Calculated properties

Formula; Case; Method; Remark; Energy change on moving the solute from its most stable site in bulk Ru to this site (negative if bound) [eV]
interstitial C at the asymmetric 86° grain boundary (8 -9 1 5)/(4 -3 -1 -15) in hcp Ru; site ranked 44 of 84 from the most stable by a learned potential, 0.97 solute atoms per nm²; PBEsol; not checked against measurements; -0.60